Calculated properties

monoclinic Ba$_{3}$Pt$_{2}$Au$_{4}$ (C2/m)
functional: DFT (r2SCAN)
formation energy from the elements: -0.78 eV per atom

tetragonal MgRh$_{4}$Sn$_{6}$ (I-42m)
functional: DFT (r2SCAN)
formation energy from the elements: -0.46 eV per atom

Pu2HBr3 (C2/m)
functional: r²SCAN+U
formation energy from the elements: -1.52 eV per atom

orthorhombic La$_{2}$YSc (Pmmm)
functional: DFT (r2SCAN)
formation energy from the elements: 0.06 eV per atom

monoclinic SrCoC (P2$_{1}$/c)
functional: DFT (r2SCAN)
formation energy from the elements: 0.00 eV per atom

tetragonal YSc$_{2}$SnN (P4/mmm)
functional: DFT (r2SCAN)
formation energy from the elements: -1.23 eV per atom

orthorhombic CaCoSn$_{2}$ (Cmcm)
functional: DFT (r2SCAN)
formation energy from the elements: -0.31 eV per atom

SmCo3B2 (P6/mmm)
functional: DFT (r2SCAN)
formation energy from the elements: -0.36 eV per atom